Calculated properties

[r2SCAN+rVV10] YAlI in P-3m1: formation energy per atom = -1.04 eV atom⁻¹
[r²SCAN] BaSrHf2O6 in #63: formation energy per atom = -3.64 eV atom⁻¹
[GGA-PBE] Rb2AgVSe4 in Fddd: formation energy per atom = -0.86 eV atom⁻¹
[r²SCAN] KNaBa2F6 in #11: formation energy per atom = -3.60 eV atom⁻¹
[r²SCAN] Cu3ZnO4 in Pc: formation energy per atom = -0.91 eV atom⁻¹
[r²SCAN] V3PtC in Pm-3m: formation energy per atom = -0.54 eV atom⁻¹
[GGA-PBE] Li4Sm3Ge4 in #71: formation energy per atom = -0.68 eV atom⁻¹
[r²SCAN] SrCa2TeO6 in #4: formation energy per atom = -2.61 eV atom⁻¹
[r²SCAN] palmierite-type Ba3Nb2O8 in #166: formation energy per atom = -3.16 eV atom⁻¹
[r²SCAN] NaBiTi2O6 in #225: formation energy per atom = -2.55 eV atom⁻¹
[r²SCAN] TmScS3 in #155: formation energy per atom = -2.27 eV atom⁻¹
[r²SCAN] L21 Co2TaAl: formation energy per atom = -0.50 eV atom⁻¹
[r2SCAN+U] NiOsF6 in R-3: formation energy per atom = -2.03 eV atom⁻¹
[r2SCAN+D4] NO2I in #100: formation energy per atom = -0.03 eV atom⁻¹
[r²SCAN] ScIn2 in Cmmm: formation energy per atom = -0.47 eV atom⁻¹
[r²SCAN] Y3Mg3Ga2Si in #189: formation energy per atom = -0.54 eV atom⁻¹
[r2SCAN+rVV10] CsTlAg2Te2 in #164: formation energy per atom = -0.50 eV atom⁻¹
[r²SCAN] BiIrS in #198: formation energy per atom = -0.34 eV atom⁻¹
[r2SCAN+U] LiMn2(PO4)2 in #1: formation energy per atom = -2.42 eV atom⁻¹
[r²SCAN] Ba2Pa2O7 in I4/mmm: formation energy per atom = -3.60 eV atom⁻¹
[r²SCAN] NiTe in #160: formation energy per atom = -0.19 eV atom⁻¹ [experimental value: NiTe (P63/mmc): formation enthalpy = -38 kJ/mol, or -0.197 eV/atom (298 K)]
[r²SCAN] Ba2(BO3)(NO3) in #59: formation energy per atom = -2.15 eV atom⁻¹
[r²SCAN] ScNiIn2 in #63, no spin: formation energy per atom = -0.45 eV atom⁻¹
[r2SCAN+rVV10] LuAgSe2 in #19: formation energy per atom = -1.35 eV atom⁻¹
[r²SCAN] W2Re3B2 in #15: formation energy per atom = -0.23 eV atom⁻¹
[r²SCAN] SrPd3Al2 in #191: formation energy per atom = -0.86 eV atom⁻¹
[r²SCAN] EuB2O2F4 in #5: formation energy per atom = -3.15 eV atom⁻¹
[GGA-PBE] BeCN2H(NH2) in #9: formation energy per atom = -0.39 eV atom⁻¹
[r²SCAN] CsErCdTe3 in #63: formation energy per atom = -1.29 eV atom⁻¹
[r2SCAN+rVV10] EuCuTeF in #129: formation energy per atom = -2.08 eV atom⁻¹
[r²SCAN] SrNi12B6 in #166: formation energy per atom = -0.35 eV atom⁻¹
[r2SCAN+rVV10] CsNiPdF5 in #74: formation energy per atom = -2.21 eV atom⁻¹